When the barium iridium scandium oxide Ba2IrScO6 (#225) is calculated with PBEsol+SOC (remark: doubtful: a missing or small moment may come from starting with too little spin, or none), the net spin moment is 0.00 Bohr magnetons per atom.

When Fe2Pd3Au intermetallic (#123) (moments aligned ferromagnetically) is calculated with PBEsol, the net spin moment is 1.14 Bohr magnetons per atom.

When the platinum molybdenum sulfide Pt2MoS6 (#12) is calculated with LDA, the net spin moment is 0.16 Bohr magnetons per atom.

When MoAu2 intermetallic (#191) is calculated with PBEsol, the net spin moment is 0.09 Bohr magnetons per atom.

We ran PBEsol on CrPb intermetallic (#4) and found that its net spin moment is 0.00 Bohr magnetons per atom.

We ran PBEsol on USn3 intermetallic (#221) (remark: not the ground state; doubtful) and found that its net spin moment is 0.31 Bohr magnetons per atom.

We ran WC on the lithium iron sulfide LiFeS2 (#141) and found that its net spin moment is 0.62 Bohr magnetons per atom.

When USn intermetallic (#141) is calculated with r2SCAN (remark: doubtful: the cell isn't fully relaxed), the net spin moment is 1.48 Bohr magnetons per atom.

We ran PBEsol+SOC on CoPtCu2Al4 intermetallic (#99) and found that its net spin moment is 0.05 Bohr magnetons per atom.

When UPt4B (P6/mmm) (+0.5% biaxial strain in the (11-20) plane) is calculated with PBEsol, the net spin moment is 0.35 Bohr magnetons per atom.

When NiCo6Al intermetallic (#123) is calculated with PBEsol, the net spin moment is 1.14 Bohr magnetons per atom.

When FeIrPtGa intermetallic (#216) is calculated with HSE12s, the net spin moment is 1.25 Bohr magnetons per atom.